r2SCAN predicts that K₂EuNb₅O₁₅ (Pbam, no. 55) has a pressure derivative of the band gap of 6.9 meV/GPa, a computed dE_g/d ln V of -1.10 eV, a computed aV (lowest direct gap) of -1.00 eV, a slope of ln(magnetic moment) vs. ln(volume) of 0.24 and a bulk modulus of 159 GPa.